PBE gives the point defect Al(Mg) in orthorhombic Ag3Mg (Cmmm) (1 in 8) a density of states within about 0.4 eV of the Fermi energy of 0.285 states/eV per atom.
PBE gives trigonal HfN3TiV (P-3m1) a density of states within about 0.4 eV of the Fermi energy of 0.540 states/eV per atom.
r2SCAN predicts that monoclinic C4NbTa2Ti (P2/m) has a density of states within about 0.4 eV of the Fermi energy of 0.308 states/eV per atom.
TPSS predicts that a neutral Ta vacancy in Ta4GeC3 (P-43m) (64-atom cell) has a density of states within about 0.4 eV of the Fermi energy of 0.423 states/eV per atom.
LDA (VWN) predicts that orthorhombic ordered Sn0.5Ge0.5Te (Pmn2_1) has a density of states within about 0.4 eV of the Fermi energy of 0.089 states/eV per atom.
PBEsol gives the point defect Bi(Nb) (site 1 of 2) in hexagonal ordered Ta0.2Nb0.8N (P-6m2) (25% Bi) a density of states within about 0.4 eV of the Fermi energy of 0.314 states/eV per atom.
r2SCAN predicts that the point defect Hf(Nb) in orthorhombic NbPt2Si3 (Pmc2_1) (1 in 4) has a density of states within about 0.4 eV of the Fermi energy of 0.312 states/eV per atom.
PBE gives the point defect V(Ge)[0] in diamond-cubic Ge (Fd-3m) (32-atom cell) a density of states within about 0.4 eV of the Fermi energy of 0.226 states/eV per atom.
PBEsol predicts that trigonal AlPSbTl (P3m1) has a density of states within about 0.4 eV of the Fermi energy of 0.246 states/eV per atom.
PBEsol gives the point defect V(C)[0] in hexagonal CTaZr2 (P6_3/mmc) (32-atom cell) a density of states within about 0.4 eV of the Fermi energy of 0.831 states/eV per atom.
PBEsol gives the point defect C(B) (7-fold site) in orthorhombic B4Fe (Pnnm) (6.25% C) a density of states within about 0.4 eV of the Fermi energy of 0.374 states/eV per atom.
LDA predicts that monoclinic HfS3SnTe (Pm) has a density of states within about 0.4 eV of the Fermi energy of 0.235 states/eV per atom and an alloy formation enthalpy from the P2/m parent compounds HfSnS4 and HfSnTe4 of -9.602 meV atom⁻¹.
PBE gives the point defect Nb(Mo) (site 3 of 3) in trigonal Al2C4Mo3Ti3 (P3m1) (1 in 12) a density of states within about 0.4 eV of the Fermi energy of 0.416 states/eV per atom.
r2SCAN predicts that the point defect V(Ti)[0] in hexagonal Si2TaTi (P-6m2) (36-atom cell) has a density of states within about 0.4 eV of the Fermi energy of 0.540 states/eV per atom.
LDA predicts that hexagonal CrNbS4 (P-6m2) (remark: doubtful: a missing or small moment may come from starting with too little spin, or none) has a density of states within about 0.4 eV of the Fermi energy of 0.454 states/eV per atom.
PBE gives the point defect Zn(Al) in trigonal AlCTiW (P-3m1) (25% Zn) a density of states within about 0.4 eV of the Fermi energy of 0.409 states/eV per atom.